formula	symmetry	case	expt.	method	remark	result
La3LuO6	Cm, #8	neutral lanthanum vacancy defect (site 3 of 3), 30-atom simulation cell	-	r²SCAN	-	net spin moment of the cell 3 μB; largest spin moment on one atom 0.411 μB
NaAg3C2O6	P-3m1, #164	-	-	r²SCAN	-	density 5.037 g/cm³; mean distance to the nearest neighbour 1.689 Å; lattice constant a 5.171 Å; lattice constant c 6.643 Å; mean distance from Na to its 6 nearest neighbours 2.300 Å; mean distance from Ag to its 6 nearest neighbours 2.548 Å
L10 PdPt	-	(110) surface, 9.7-Å-thick slab	-	r²SCAN	-	mean distance to the nearest neighbour 2.730 Å; distance between the film's outermost nuclei 7.919 Å; shortest distance between two atoms 2.700 Å
1T-NiTe2	P-3m1, #164	-	-	MS2	-	density of states within about 0.2 eV of the Fermi level 0.506 states/eV per atom; mean Fermi velocity 5.854 10⁵ m/s
GaTeCl	-	silicon-for-gallium substitution in a sheet, sublattice concentration 1/12	-	HSE06@PBE	doubtful	electron affinity 4.48 eV
Hf2ZrTiO8	I-42m, #121	neutral hafnium vacancy defect, 24-atom simulation cell	-	PBE	-	mean outward shift of the defect site's first shell of neighbours 0.365 Å; largest shift of a host atom 0.838 Å
Na2Au	I4/mcm	(101) surface, 8.7 Å film	-	vdW-DF-cx	-	work function 2.38 eV
beta-Si3N4	-	aluminum-for-silicon substitution, 5.56% Al-doped	-	PBE	doubtful: the moment doesn't fit the electron count, so bands are partly filled on this k-mesh	net spin moment of the cell 0.691 μB; largest spin moment on one atom 0.171 μB
AlBN2	P-4m2, #115	indium-for-aluminum substitution, sublattice concentration 1/8	-	LAK	doubtful: it includes the strain energy of another functional's geometry	substitution energy 4.99 eV
HfGeO4	Cmmm	(010) surface, 13.4 Å film	-	PBEsol	doubtful: it includes the strain energy of another functional's geometry	surface energy 1.22 J/m2
TiO2(B)	-	-	band gap 3.0 eV (TiO2 (B), n-type)	LDA	-	calculated band gap 2.84 eV
Ti2TaNbSi8	Pm, #6	-	-	PBEsol	-	volume 14.3 Å³/atom
AlB2N3	Cm	-	-	PBE0@PBE	-	calculated widest gap near the Fermi level 4.807 eV; calculated gap between filled and empty levels 4.807 eV
alpha-quartz SiO2	P3221	(0001) surface, 7.3 Å film	bulk SiO2 (quartz, P3121): band gap 9.3 eV (single crystal, 298 K, indirect)	HSE06@PBE	-	calculated band gap 5.54 eV
Ta2V	I4/mmm, #139	(110) surface, 4.5-Å-thick slab	-	PBEsol	-	calculated band gap 0.00 eV
LuRu2Si2	I4/mmm, #139	nickel-for-silicon substitution, sublattice concentration 1/10	-	PBE	-	density of states within about 0.4 eV of the Fermi level 0.622 states/eV per atom
Na3PN2O6	Imm2	(010) surface, 15.7 Å film	-	revPBE	doubtful: it includes the strain energy of another functional's geometry	surface energy 0.16 J/m2
In2Ga2AlAs5	R3m, #160	(11-20) surface, 8.3-Å-thick slab	-	PBEsol	-	mean distance to the nearest neighbour 2.492 Å; distance between the film's outermost nuclei 7.174 Å; shortest distance between two atoms 2.429 Å
GeSi9	R3m	P substituting for Si (site 4 of 9), 1 in 27	-	r²SCAN	doubtful: it includes the strain energy of another functional's geometry	substitution energy 0.40 eV
PtNiGe2	P21/m, #11	(010) surface, 5.5-Å-thick slab	-	LDA	-	density of states within about 0.2 eV of the Fermi level 0.561 states/eV per atom
MgGeO3	C2/m, #12	(100) surface, 18.5-Å-thick slab	-	revPBE	doubtful: it includes the strain energy of another functional's geometry	surface energy 0.10 J/m2
InGaAl2O6	P-3m1, #164	(10-10) surface, 5.5-Å-thick slab	-	PBE+D3(BJ)	-	calculated smallest direct gap 1.729 eV
BaAg2As2	I4/mmm, #139	(100) surface, 6.7-Å-thick slab	-	PET-MAD-S 1.6 (machine-learned potential)	-	surface energy 0.83 J/m2
Co3Pd	Pmm2, #25	-	-	r²SCAN	-	density of states within about 0.4 eV of the Fermi level 0.786 states/eV per atom; spin polarisation near the Fermi level -67.87 %; largest spin moment on one atom 2.053 μB
CuPt-ordered In0.5Ga0.5Sb	-	-	-	AM05	doubtful: it includes the strain energy of another functional's geometry	energy of formation -0.09 eV/atom
Na2Te	Fm-3m, #225	(311) surface, 8.7-Å-thick slab	-	rSCAN	-	ionization energy 4.08 eV
ordered CaCl1.5Br0.5	P-6m2, #187	(11-20) surface, 11.8-Å-thick slab	-	revPBE+D3(BJ)	-	ionization energy 6.17 eV
ordered Hf0.5Zr0.5S2	C2/m, #12	ultrathin sheet, layer count 1	-	HSE06	-	ionization energy 6.94 eV
La4PN3	Pm-3m	-	-	PET-OMAD-S (machine-learned potential)	doubtful: the cell and its end members may not have kept one structure	energy of mixing from LaN and LaP in the Fm-3m structure 164.3 meV/atom
GeSSe	P-3m1, #164	hafnium-for-germanium substitution (next to 6 S), sublattice concentration 1/8	-	PBE+D3(BJ)	-	density of states within about 0.4 eV of the Fermi level 0.238 states/eV per atom
TiCrO2Cl2	-	ultrathin sheet	-	PBEsol	-	net moment 0.67 μB/atom
RhAl5	Amm2, #38	neutral rhodium vacancy defect, Rh-rich limit, 36-atom supercell	-	PBEsol	-	defect formation energy 2.70 eV